Calculated properties

crystal & system & functional & remark & result \\
\hline
(101̄0) face of α-quartz SiO₂ carrying 7.6 vicinal silanol groups per nm² & etch step (*O)2SiF2 + Cl2(g) → (*O)SiClF2 + *OCl (Cl2 breaking the Si-O back bond; once the site has reacted with 1 HF), 1.31 nm² cell & r2SCAN+rVV10 & charges from the smooth valence density & Bader effective charge of the reacting O atom at the reaction's saddle point -1.14 e; Bader effective charge of the reacting Si atom at the reaction's saddle point 3.20 e \\
bare a-HfO₂ & ligand transfer O* + CF4 → O-CF3* + F*, which hands F to a top Hf atom (originally bonded to 5 O), 1.19 nm² cell & r2SCAN+rVV10 & one patch of a glass that a learned potential made & atomic charge of the reacting O atom at the transition state from Bader analysis -1.29 e; atomic charge of the reacting Hf atom at the transition state from Bader analysis 2.74 e; atomic charge of the reacting C atom at the transition state from Bader analysis 2.55 e; atomic charge of the reacting F atom at the transition state from Bader analysis -0.67 e \\
hydroxylated bixbyite Y₂O₃(111) with 3.1 bridging OH/nm² & reaction O-H* + O-Y(C5H5)2* → (O)2Y(C5H5)* + CpH (later ligand exchange; following O-H* + YCp3 → O-Y(C5H5)2* + CpH; the grafted Y is bonded to one O and one OH of the surface), 1.94 nm² cell & r2SCAN+rVV10 & - & Bader partial charge of the reacting oxygen atom at the transition state -1.35 e; Bader partial charge of the reacting hydrogen atom at the transition state 0.27 e; Bader partial charge of the reacting yttrium atom at the transition state 2.06 e \\